{"compound": "F₂FeH₃K₂O₈P₂", "space_group": "P2₁, monoclinic", "method": "r2SCAN+U", "average net Bader charge per K atom [e]": 0.89, "average net Bader charge per Fe atom [e]": 2.10, "average net Bader charge per H atom [e]": 0.67, "average net Bader charge per P atom [e]": 3.88, "average net Bader charge per O atom [e]": -1.51, "average net Bader charge per F atom [e]": -0.79}
{"compound": "Ni₁₈Sc₆Si₁₁", "space_group": "Immm, orthorhombic", "method": "DFT (r2SCAN)", "average net Bader charge per Sc atom [e]": 1.58, "average net Bader charge per Ni atom [e]": -0.56, "average net Bader charge per Si atom [e]": 0.05}